DFT results

Crystal; Space group; Case; Method; Remark; Result
monoclinic HfO2(-111) hydroxylated to 2.3 bridged and 2.3 terminal OH groups/nm²; -; "Cl atom (bonded to Si, and to Hf of the surface; Cl-Si 2.26 Å, Cl-surface Hf 2.70 Å) of intact adsorbed SiCl4, at a coverage of 0.76/nm²"; r2SCAN on r2SCAN+rVV10 geometries; at best metastable, as a reacted form is lower; "ground-state q_Bader(Cl) -0.72 e; final-state Bader charge of Cl, including the core-hole charge 0.00 e; change in adsorbate Bader electron population from the ground state to the core-hole state (overestimates electron transfer) 0.16"
cubic TaC; Fm-3m, cubic; Ru interstitial defect (Ru_i); DFT (r2SCAN); not checked against measurements; impurity formation energy of Ru with μ_Ru = E_bulk(Ru) 8.91 eV